According to PBEsol, monoclinic SrBa$_{2}$Sb$_{2}$AsP$_{3}$ (Cm) has a density of states within about 0.2 eV of the Fermi level of 0.228 states/eV per atom.

According to r2SCAN, cubic ScZrRhCu intermetallic (F-43m) (under 12 GPa pressure) has a density of states within about 0.2 eV of the Fermi level of 0.651 states/eV per atom and a mean Fermi velocity of 4.379 10⁵ m/s.

At the r2SCAN level, tetragonal MoPt$_{3}$Al$_{2}$ intermetallic (P4/mmm) (fixed MoRh$_{3}$Al$_{2}$ cell) shows a density of states within about 0.2 eV of the Fermi level of 0.587 states/eV per atom.

According to LDA, orthorhombic Au$_{2}$Ag$_{2}$CaSrSi$_{4}$ (C222) has a density of states within about 0.2 eV of the Fermi level of 0.278 states/eV per atom.

According to WC, WNbRuCu (P2/m) has a density of states within about 0.2 eV of the Fermi level of 0.694 states/eV per atom, a mean Fermi velocity of 4.576 10⁵ m/s, a Drude plasma energy (mean over directions) of 5.794 eV and a resistivity times mean free path, ρλ (mean over directions) of 8.424 10⁻¹⁶ Ω m².

According to r2SCAN+rVV10, hexagonal CuZn$_{2}$Al$_{6}$ intermetallic (P-62m) has a density of states within about 0.2 eV of the Fermi level of 0.255 states/eV per atom.

At the r2SCAN level, BaAg3Ga (I4mm) shows a density of states within about 0.2 eV of the Fermi level of 0.470 states/eV per atom, a Drude plasma energy (mean over directions) of 3.386 eV, a Drude plasma energy (in the basal plane) of 3.495 eV, a Drude plasma energy (along c) of 3.157 eV, a resistivity times mean free path, ρλ (mean over directions) of 24.89 10⁻¹⁶ Ω m² and a resistivity times mean free path, ρλ (in the basal plane) of 23.10 10⁻¹⁶ Ω m².

At the WC level, TaTiPd2Cu2Al2 (P-4m2) shows a density of states within about 0.2 eV of the Fermi level of 0.291 states/eV per atom.